Task: estimate the rev-vdW-DF2//r2SCAN+rVV10 result for the reaction O-H* + Si2Cl6 → O-Si(SiCl3)Cl2* + HCl (first ligand exchange; SiCl3 = trichlorosilyl) on OH-terminated 4H-SiC(0001) with one OH per surface Si (0.98 nm² cell) (remark: not checked against measurements; on the hexagonally stacked one of this polytype's two terraces).
Answer: adsorption energy prior to reaction (negative values indicate binding) -0.47 eV, reaction energy from separated reactants to separated products -0.05 eV, final-state energy with the by-product desorbed, referenced to the isolated reactants (best site found) -0.20 eV, ΔE (separated reactants → adsorbed products, before desorption) -0.27 eV and desorption energy of the gas-phase product 0.22 eV

Task: estimate the LC-ωPBE-D3(BJ)/SMD//B3LYP-D4 result for the cleavage of the Ge-H bond of GeH(SiH3)2-H (a cluster model of SiGe) by F⁻ with NH4⁺ in aqueous solution (3 further explicit waters, etchant at 1 mol/L, its parts already together, direct path with no adduct) (remark: this method missed its lab check; the change with temperature is unreliable; ωB97M-V's barriers for Ge and SiGe are far above those from measured etch rates).
Answer: log10 of the Eyring rate constant per bond (s⁻¹) at 80 °C and 1 M preassociated etchant -11.3

Q: What does r2SCAN+rVV10//rev-vdW-DF2 give for cyclo[C(CHCH2)CHCHCHCH] adsorbed on Ru/Si-terminated CsCl-type RuSi(110) precovered with 14.4 Si per nm² (0.97 nm² cell) (remark: the same calculation in rev-vdW-DF2 missed its lab check on clean surfaces; the surface itself rearranges; the layer rearranges into a higher form than its reference, and a lower one may exist)?
A: The formation energy relative to CH4(g) and H2(g) is 8.27 eV and the adsorption energy penalty vs. the clean surface (positive = weaker binding) is 0.33 eV.

Task: estimate the optB88-vdW//rev-vdW-DF2 result for SiH2I adsorbed on the Ni/Si-terminated (111) surface of NiSi precovered with 1.9 Me-amd per nm² (1.54 nm² cell, Me-amd: N,N'-dimethylacetamidinate) (remark: the same calculation in rev-vdW-DF2 missed its lab check on clean surfaces; the layer rearranges into a higher form than its reference, and a lower one may exist; the search may have missed a lower arrangement of the layer).
Answer: formation energy w.r.t. SiH4(g) + HI(g) + H2(g) -1.96 eV

Q: What does LAK on r2SCAN geometries give for a Ga atom (neighbours O at 1.87, 1.88, 1.90 and 1.92 Å; nearest metal Ga at 2.94 Å; 2.16 Å from the defect) at an O vacancy (charge +2; the missing O was bonded to 3 Ga; nearest metals Ga at 1.9 Å, Ga at 2.2 Å, Ga at 2.3 Å, Ga at 3.0 Å and Ga at 3.5 Å) in amorphous gallium zinc oxide with an atomic Ga:Zn ratio of 5:1 (remark: such values missed their lab check; a learned potential made the glass)?
A: The C_Q (e²qQ/h) of ⁷¹Ga is 30.9 MHz and the asymmetry parameter η of the electric field gradient tensor is 0.12.

Q: What does r2SCAN on HSE06 geometries give for Nb on Zr's site next to interstitial H in monoclinic ZrO2 in P21/c (charge +1, spin 1/2, about C1 symmetry, nucleus: Zr with 7 O at 2.05 to 2.26 Å, 3.41 Å from the atom with the most spin) (remark: hardly checked against measurements for such a metal; the isotropic part lacks core polarization; in a test radical the isotropic part was over 25% off the all-electron value)?
A: The anisotropic component (A∥ − A_iso)/2 of the ⁹¹Zr hyperfine tensor is 0.51 MHz.

Q: What does HSE06 on r2SCAN geometries give for an O atom (bonded to 1 In, 1 Ga and 1 Zn; 2.73 Å from the defect) at an O vacancy with one H 2.9 Å away (charge -1; as H on metal; the missing O was bonded to 2 In, 1 Ga and 1 Zn; the metals nearest to the vacant site are Ga at 1.6 Å, In at 1.9 Å, Zn at 2.3 Å, In at 2.3 Å and Zn at 3.0 Å) in amorphous oxide with a metal composition of In:Ga:Zn = 2:1:1 (remark: such values missed their lab check; a learned potential made the glass; it may ionize in a larger cell; metals trap two of the electrons, and in HSE06 such forms are almost never as stable as charge +1)?
A: The ¹⁷O QCC (C_Q) is 5.37 MHz.

Task: estimate the PBEsol result for a single Co atom adsorbed on the Pt(111) surface at 1/4 ML I coverage (remark: not checked against measurements; the adatom is metastable, as it's lower once it enters or rearranges the surface; it may sink or react before it hops; the added element's arrangement is assumed).
Answer: surface migration energy by the hopping mechanism, easiest direction 0.488 eV

Q: What does r2SCAN with half a core hole give for an O atom (neighbours Ga at 1.84 Å (which has 4 O), Ga at 1.87 Å (4 O), Ga at 2.13 Å (6 O)) in amorphous oxide with a metal composition of In:Ga:Zn = 1:4:1 (defect-free, quenched sample 8, 1 eV broadening, energy scale calibrated to ZnO's measured peak) (remark: not checked against measurements; a learned potential made the glass)?
A: The σ_peak (O K-edge absorption, 1st of 5 peaks) is 1.16 Mb, the O K-edge absorption cross section at the 2nd of 5 peaks is 0.96 Mb, the absolute height of the 3rd of 5 oxygen K-edge absorption peaks is 0.82 Mb, the O K-edge XAS intensity at the top of peak 4 of 5 (as a cross section) is 0.92 Mb and the O K-edge XAS intensity at the top of peak 5 of 5 (as a cross section) is 0.46 Mb.

Task: estimate the PW6B95-D3(BJ)//ωB97X-D3(BJ) result for the vapor-phase ligand metathesis of InCl3 with SiH(CH3)3 giving InHCl2 and SiCl(CH3)3 (remark: not checked against measurements).
Answer: enthalpy change from reactants to products at 298 K -24.7 kJ/mol

Q: What does rev-vdW-DF2 give for the N-terminated ε-TaN(10-11) surface with one N atom 4.8 Å below it replaced by Zn (remark: this method missed its lab check on pure metals)?
A: The substitution energy of Zn for N, Zn from solid Zn, N returned to gaseous NH3 minus 3/2 H2 is 7.44 eV.

Task: estimate the r2SCAN+rVV10//rev-vdW-DF2 result for RuOF4(ads) → RuF4(ads) + O(ads) on Ru(0001) at a B precoverage of 23.6 nm⁻² (1.02 nm² cell) (remark: the same calculation in rev-vdW-DF2 missed its lab check on clean surfaces' barriers; the layer has a lower arrangement that the search missed; the surface itself rearranges; the layer rearranges into a higher form than its reference, and a lower one may exist; the search may have missed a lower arrangement of the layer; it binds differently on the clean surface; further bonds break past the saddle).
Answer: ΔΔE_TS (covered − clean, each vs. gas phase) 0.11 eV